- orthorhombic Ca3MnN4 (space group Pmn21, orthorhombic), Sc substitutional on Ca (site 1 of 2), site fraction 1/12: r2SCAN+rVV10 (remark: doubtful: it includes the strain energy of another functional's geometry) substitution energy -1.6 eV
- rhombohedral Ti3Rh4Au (space group R-3m, rhombohedral), (10-10) slab, 6.3 Å thick layer: WC work function 3.9 eV
- VWCr2 (space group P4/mmm), neutral V-on-W antisite, 32-atom cell: PBEsol density of states within about 0.4 eV of the Fermi level 0.640 states/eV per atom
- cubic RuFeRhGa (space group F-43m, cubic): r2SCAN density of states within about 0.4 eV of the Fermi level 0.475 states/eV per atom, spin polarisation near the Fermi level 49.54 %, largest spin moment on one atom 3.262 μB
- InAl2 (space group P-3m1), (11-20) surface, 7.5 Å film: r2SCAN surface energy 0.5 J/m2
- tetragonal FePt5 (space group P4/mmm, tetragonal), (101) slab, 8.0 Å thick layer: LDA theoretical band gap 0.0 eV
- ZrCoPt2 (space group I4/mmm), neutral Zr vacancy, 36-atom cell: r2SCAN mean outward shift of the defect site's first shell of neighbours -0.062 Å, largest shift of a host atom 0.068 Å
- tetragonal Ta2Nb2Ru (space group I4/mmm, tetragonal), Ti substitutional on Ta, site fraction 1/10: OFR2 density of states within about 0.4 eV of the Fermi level 0.682 states/eV per atom